Computed values

compound & symmetry & theory & mean electron mass [m_e] \\
\hline
calcium gold oxide (CaAuO2) & C2/m & DFT (r2SCAN) & 0.45 \\
ZrHSI & R3m & r2SCAN+rVV10 & 1.10 \\
Zn3MnF8 & Cm & r2SCAN+U & 0.52 \\
Ca4MnO5 & I4/m & r2SCAN+U & 0.75 \\